Within r2SCAN+rVV10, the reaction HfI4 → HfI3* + I* at a full inhibitor layer of trimethoxy(propyl)silane (bound by Si(nPr)(OMe)3 → SiC5H13O2* + CH2O* + ½ H2; 2.0 per nm²), less one molecule per cell, on bare W(110) slab (1.48 nm² cell) (remark: not checked against measurements; the reference layer relaxed to a lower form) is found to have a transition-state energy relative to the separated reactants of -4.29 eV, an E<sub>a</sub> from the adsorbed state of 0.35 eV, a ΔE<sub>TS</sub> = E<sub>TS</sub>(with inhibitor) − E<sub>TS</sub>(without inhibitor), best site on each surface of 0.91 eV and a ΔE<sub>rxn</sub> (separated reactants → adsorbed products) of -4.29 eV. The reaction O-H* + Ru(EtCp)2 → O-Ru(EtCp)* + EtCpH (Ru(EtCp)2 = bis(ethylcyclopentadienyl)ruthenium) at a full inhibitor layer of acetic acid (bound by AcOH + OH* → C2H3O2* + H2O; 6.7 per nm²), less one molecule per cell, on OH-terminated amorphous HfO<sub>2</sub> (6.7 OH nm⁻²) (1.19 nm² cell) was studied in HSE06-D3(BJ)//r2SCAN+rVV10 (remark: not checked against measurements; a surface atom is drawn up, over an unknown barrier; an unconfirmed saddle; one patch of a glass that a learned potential made), where its transition-state energy relative to the separated reactants equals 2.21 eV, its E<sub>a</sub> from the adsorbed state equals 2.91 eV and its ΔE<sub>TS</sub> = E<sub>TS</sub>(with inhibitor) − E<sub>TS</sub>(without inhibitor), best site on each surface equals 1.48 eV. The reaction O-H* + Hf(NMe2)4 → O-Hf(NMe2)3* + HNMe2 (Hf(NMe2)4 = tetrakis(dimethylamido)hafnium) at a full inhibitor layer of tris(dimethylamino)(methyl)silane (bound by SiMe(NMe2)3 + H* → SiC5H15N2* + C2H7N; 1.4 per nm²) on amorphous SiO2 with 4.1 OH per nm² (1.45 nm² cell) was studied in optB88-vdW//r2SCAN+rVV10 (remark: not checked against measurements; one patch of a glass that a learned potential made; the slab has a lower form), where its transition-state energy relative to the separated reactants equals -0.69 eV, its E<sub>a</sub> from the adsorbed state equals 0.54 eV, its ΔE<sub>rxn</sub> (separated reactants → adsorbed products) equals -1.37 eV and its energy of the separated products relative to the separated reactants equals -1.00 eV. Within r2SCAN on r2SCAN+rVV10 geometries, the reaction Si-F + NH3 → Si-NH2 + HF of one molecule with one Si-F bond in fluorosilicate glass (SiOF) with 7% F (modelled as Si36F8O68) (at one 1.58 Å bond picked for a low transition state, with the attacked Si bonded to F at 1.58, O at 1.60, O at 1.61 and O at 1.62 Å, and the leaving F to Si at 1.58 Å, the 2nd of 2 such) (remark: barely checked against measurements; the glass is a bond-switching model; other bonds change too; probably about 0.2 eV too low, to judge by coupled cluster on molecules; the highest of 2 saddles) is found to have a reaction barrier measured from the free molecule and the empty glass of 0.69 eV and an activation barrier ΔE‡ referenced to the molecule's most stable precursor state at the bond of 1.00 eV. Within rev-vdW-DF2//r2SCAN+rVV10, the reaction MoCl5 → MoCl4* + Cl* at a full inhibitor layer of (dimethylamino)trimethylsilane (bound by SiMe3(NMe2) → SiC5H14N* + ½ H2; 2.0 per nm²) on bare Mo(110) (1.54 nm² cell) (remark: not checked against measurements; from a constrained structure, not a true saddle; the inhibitors move aside, over an unknown barrier) is found to have a transition-state energy relative to the separated reactants of -5.70 eV. Within PBE0-D3(BJ) on r2SCAN+rVV10 geometries, the reaction Si-C + H2 → Si-H + H-C of one molecule with one Si-C bond in Si<sub>40</sub>O<sub>40</sub>N<sub>18</sub>C<sub>10</sub>H<sub>14</sub> model of amorphous SiOCN with 11 at.% hydrogen (at one 1.93 Å bond picked as typical, with the attacked Si bonded to 1 O, 1 N and 2 C, and the leaving C to 4 Si at angles of 102°, 107° and 113° to the bond) (remark: barely checked against measurements; the glass is a bond-switching model; other bonds change too; probably about 0.2 eV too low, to judge by coupled cluster on molecules) is found to have a reaction barrier measured from the free molecule and the empty glass of 2.70 eV and an activation barrier ΔE‡ referenced to the molecule's most stable precursor state at the bond of 1.04 eV. The reaction [C8H17O3P]H* + RuO4 → [C8H17O3P]ORuO2(OH)* at a full inhibitor layer of octylphosphonic acid (bound by OctPO3H2 + NH2* → PC8H18O3* + NH3; 4.3 per nm²) on amorphous Si<sub>3</sub>N<sub>4</sub> surface with 4.3 NH<sub>2</sub> nm⁻² and 4.3 NH nm⁻² (1.16 nm² cell) was studied in rev-vdW-DF2//r2SCAN+rVV10 (remark: not checked against measurements; its edge-sharing tetrahedra may be unusually reactive; one patch of a glass that a learned potential made; the slab has a lower form), where its transition-state energy relative to the separated reactants equals 0.68 eV, its E<sub>a</sub> from the adsorbed state equals 0.97 eV and its ΔE<sub>rxn</sub> (separated reactants → adsorbed products) equals -1.19 eV. The reaction Ru(EtCp)(dmpd) → Ru(EtCp)* + dmpd* (Ru(EtCp)(dmpd) = (2,4-dimethylpentadienyl)(ethylcyclopentadienyl)ruthenium) at a full inhibitor layer of acetylacetone (enol) (bound by Hacac → C5H7O2* + ½ H2; 3.4 per nm²) on bare TiN(100) surface (1.78 nm² cell) was studied in rev-vdW-DF2//r2SCAN+rVV10 (remark: not checked against measurements; a surface atom is drawn up, over an unknown barrier; from a constrained structure, not a true saddle; its electronic state is in doubt), where its transition-state energy relative to the separated reactants equals 6.72 eV, its E<sub>a</sub> from the adsorbed state equals 7.23 eV and its ΔE<sub>TS</sub> = E<sub>TS</sub>(with inhibitor) − E<sub>TS</sub>(without inhibitor), best site on each surface equals 6.34 eV. The reaction Mo(NMe2)4 → Mo(NMe2)3* + NMe2* (with further changes of bonds; Mo(NMe2)4 = tetrakis(dimethylamido)molybdenum) on hydroxylated monoclinic ZrO2(-111), with 4.5 bridging OH per nm² (1.33 nm² cell) was studied in HSE06-D3(BJ)//r2SCAN+rVV10 (remark: r2SCAN+rVV10 missed its lab check on barriers; a lower path may exist; its electronic state is in doubt), where its transition-state energy relative to the separated reactants equals -0.42 eV. Within optB88-vdW//r2SCAN+rVV10, the reaction O-H* + MoOF4 → O-MoOF3* + HF at a full inhibitor layer of acetylacetone (enol) (bound by Hacac + OH* → C5H7O2* + H2O; 3.6 per nm²), less one molecule per cell, on OH-terminated amorphous Al<sub>2</sub>O<sub>3</sub> (7.2 OH nm⁻²) (1.11 nm² cell) (remark: not checked against measurements; one patch of a glass that a learned potential made; the slab has a lower form; the top may be a constrained point on the way into the layer) is found to have a transition-state energy relative to the separated reactants of -0.57 eV and a ΔE<sub>TS</sub> = E<sub>TS</sub>(with inhibitor) − E<sub>TS</sub>(without inhibitor), best site on each surface of 0.64 eV. Within rev-vdW-DF2//r2SCAN+rVV10, the reaction HfCp(NMe2)3 → Hf(C5H5)(NMe2)2* + NMe2* (HfCp(NMe2)3 = (cyclopentadienyl)tris(dimethylamido)hafnium) at a full inhibitor layer of acetic acid (bound by AcOH → C2H3O2* + ½ H2; 6.7 per nm²), less one molecule per cell, on bare Cu(111) slab (1.48 nm² cell) (remark: not checked against measurements; a surface atom is drawn up, over an unknown barrier; from a constrained structure, not a true saddle; the inhibitors move aside, over an unknown barrier) is found to have a transition-state energy relative to the separated reactants of 0.78 eV, an E<sub>a</sub> from the adsorbed state of 1.28 eV and a ΔE<sub>TS</sub> = E<sub>TS</sub>(with inhibitor) − E<sub>TS</sub>(without inhibitor), best site on each surface of 0.98 eV. The reaction O-H* + Hf(NMe2)4 → O-Hf(NMe2)3* + HNMe2 (Hf(NMe2)4 = tetrakis(dimethylamido)hafnium) at a full inhibitor layer of bis(dimethylamino)dimethylsilane (bound by SiMe2(NMe2)2 + H* → SiC4H12N* + C2H7N; 2.0 per nm²), less one molecule per cell, on OH-terminated amorphous TiO<sub>2</sub> (4.1 OH nm⁻²) (1.46 nm² cell) was studied in HSE06-D3(BJ)//r2SCAN+rVV10 (remark: not checked against measurements; an unconfirmed saddle; one patch of a glass that a learned potential made), where its transition-state energy relative to the separated reactants equals -1.24 eV, its E<sub>a</sub> from the adsorbed state equals 0.76 eV and its ΔE<sub>TS</sub> = E<sub>TS</sub>(with inhibitor) − E<sub>TS</sub>(without inhibitor), best site on each surface equals 1.08 eV.